[GGA-PBEsol] NiV (P4/nmm, tetragonal), (001) surface, 10.8 Å film: computed band gap = 0.00 eV
[r²SCAN] ScZr8, (001) thin film, about 9 Å thick, with Lu for the outermost Sc: work function = 3.76 eV
[r2SCAN+D4] Be2HgS4Zn (Cm, monoclinic), (010) surface, 9.2 Å film: electron affinity = 3.60 eV
[BEEF-vdW] Hf3NbV8 (Cm), neutral H interstitial, 36-atom cell (remark: doubtful: the cells may differ in a second way, such as a distortion that only some of them made, so their differences needn't come from the stated change): density of states within about 0.4 eV of the Fermi level = 1.545 states/eV per atom
[TM] As2Ga2In5Sb5 (R3m, rhombohedral): density of states within about 0.4 eV of the Fermi level = 0.060 states/eV per atom
[GGA-PBEsol] FeNi5 (Amm2): lattice constant a = 4.013 Å, lattice constant b = 2.458 Å, lattice constant c = 12.80 Å
[r²SCAN] AgGa5Mg4 (P4/mmm, tetragonal), (110) surface, 6.3 Å film: work function = 3.94 eV
[BEEF-vdW] F6HgMn (C2/m, monoclinic): largest spin moment on one atom = 2.718 μB
[GGA-PBEsol] Ba2P (Fd-3m): bulk modulus = 15 GPa
[r2SCAN+rVV10] K3Mn2O8 (R-3m, rhombohedral), neutral oxygen vacancy (VO) (2-fold site), 26-atom cell, from the pure elements: formation energy = 2.59 eV
[LDA] Mo3Se4Te4V (P1, triclinic), neutral tellurium vacancy (Vac_Te) (site 3 of 4), 24-atom cell: density of states within about 0.4 eV of the Fermi level = 0.470 states/eV per atom, net spin moment of the cell = 0.000 μB, largest spin moment on one atom = 0.000 μB
[LDA+U+SOC] α-As2Te3 (C2/m, monoclinic), tungsten substituting for arsenic (WAs) (6-fold site), 1 in 12 (remark: doubtful: the moment doesn't fit the electron count, so bands are partly filled on this k-mesh): net spin moment of the cell = 1.842 μB, largest spin moment on one atom = 1.115 μB, largest orbital moment on one atom, in size = 0.101 μB